compound  space group  system  theory  total magnetic moment per atom [μB/atom]
CoAg3Al3  R3m  -  DFT-r2SCAN  0.23
Rb2OsCl4Br2  I4/mmm  (101) surface, 11.6 Å film  mTASK  0.22